Within r2SCAN, Mn diffusion along the coincidence interface of Rh(111) with Al-terminated α-Al2O3(0001) (matched at 3:1 surface cells, rotated by 30°, Al2O3 strained by -2.2% and -2.2%) (remark: this method missed its lab check; an idealized interface; the cell's two interfaces act on each other across the thin layer) is found to have a substitutional manganese energy relative to the most stable manganese state there of 0.00 eV, an E(Mn_Rh + V_Rh pair) − E(most stable Mn state there) of 1.02 eV and a relative energy of the Mn interstitial or interstitialcy, referenced to the most stable Mn state there of 1.35 eV.